crystal & case & method & remark & average bond length for the stretching mode [angstrom] \\
\hline
α-cristobalite SiO2(101) with a single-silanol density of 4.9 nm⁻² & band of the Hf-O stretch of OH bonded to Hf (mixed with the motion of the slab's own bonds; Hf-O stretch of O bonded to Hf and Si; 2 modes per cell) at the reacting site after the step O-Hf(C5H5)2Cl* + H2O → O-Hf(C5H5)2(OH)* + HCl (earlier: HfCp2Cl2 binds at O-H and loses Cl as HCl), cell area 1.6 nm² & GGA-PBEsol & another conformer than in r2SCAN+rVV10; the product may have lower forms & 2.015 \\